DFT results

Crystal, Space group, Theory, Net magnetic moment [μB/atom]
La2CoIn8, P4/mmm, r²SCAN, 0.00
CuSc3S, Cmcm, r²SCAN, 0.00
Cu3BiO6, Cmmm, r²SCAN, 0.40
In4La3Ba, Pmma, r²SCAN, 0.00
HfVB2, Amm2, r²SCAN, 0.00
MgCoGe, Pnma, r²SCAN, 0.00
GaNiMnCr, F-43m, r²SCAN, 0.39
Ti10BaO20, P-1, r2SCAN+U, 0.06
Sn2PuRbBr8, P-1, r2SCAN+rVV10, 0.42
ordered MnGa0.5Al0.5, P4/mmm, r²SCAN, 0.00
GdNaCs2At6, Fm-3m, r2SCAN+rVV10, 0.70
Fe4ZrB2, P4_2/mnm, r²SCAN, 1.22
Ca2Cu3O5, Cmmm, r²SCAN, 0.00
PuAgTeSe, C2/m, r2SCAN+rVV10, 0.00
FeLiF4, C2/c, r2SCAN+U, 0.00
CoAg3Na3Cl8, R-3m, r2SCAN+U, 0.00